Task: estimate the RPBE on r2SCAN geometries result for vacancy-mediated Hf diffusion in Mo2C in Pbcn (on Mo's site, paired with a vacancy of Mo, axes a < c < b) (remark: not checked against measurements).
Answer: solute-vacancy binding energy (positive if they attract) 0.04 eV